Calculated properties

* Hf₅Ge₃ (No. 140): r2SCAN, from the Fermi surface mean plasma frequency 2.38 eV
* La₅IrS₄ (No. 139): r2SCAN, from the Fermi surface mean plasma frequency 3.12 eV
* AuGeTe (No. 31): r2SCAN, from the Fermi surface mean plasma frequency 3.56 eV
* HfTi3 (P63/mmc): r2SCAN, from the Fermi surface mean plasma frequency 3.60 eV
* Hf3B4 (Immm): r2SCAN, from the Fermi surface mean plasma frequency 4.36 eV
* ScAg₂Al (No. 225): r2SCAN, from the Fermi surface mean plasma frequency 4.90 eV
* LuNiSi₂ (No. 63): r2SCAN, from the Fermi surface mean plasma frequency 4.87 eV
* half-Heusler VCoSb: r2SCAN, from the Fermi surface mean plasma frequency 1.90 eV
* SnTa₂Se₄ (No. 44): r2SCAN, from the Fermi surface mean plasma frequency 2.13 eV
* Sc4Ni3Ga (Im-3m): r2SCAN, from the Fermi surface mean plasma frequency 4.80 eV
* NiBe2 (Fddd): r2SCAN, from the Fermi surface mean plasma frequency 5.10 eV
* Rh₃ZnAl₂ (No. 123): r2SCAN, from the Fermi surface mean plasma frequency 4.99 eV
* Ba₂Ta₁₅O₃₂ (No. 148): r2SCAN, from the Fermi surface mean plasma frequency 0.59 eV
* D022 vanadium trialuminide (No. 139): r2SCAN, from the Fermi surface mean plasma frequency 1.19 eV
* Sc₃In₂Se₆ (No. 12): r2SCAN+rVV10, from the Fermi surface mean plasma frequency 2.20 eV
* TaCo₅ (No. 65): r2SCAN+rVV10, from the Fermi surface mean plasma frequency 3.96 eV
* Y₂Se (No. 166): r2SCAN, from the Fermi surface mean plasma frequency 2.16 eV
* Nb₂Ru₃Zn (No. 164): r2SCAN, from the Fermi surface mean plasma frequency 2.38 eV
* Ti₆IrGa (No. 200): r2SCAN, from the Fermi surface mean plasma frequency 2.55 eV
* Sc2Ag3 (I4/mmm): r2SCAN, from the Fermi surface mean plasma frequency 4.23 eV
* Ti₄Ni₃ (No. 148): r2SCAN, from the Fermi surface mean plasma frequency 2.07 eV
* CuAsTe (No. 62): r2SCAN, from the Fermi surface mean plasma frequency 1.77 eV
* Na₆Ba₂Mg (No. 12): r2SCAN, from the Fermi surface mean plasma frequency 2.43 eV
* Ni₂PdS₄ (No. 74): r2SCAN+rVV10, from the Fermi surface mean plasma frequency 2.52 eV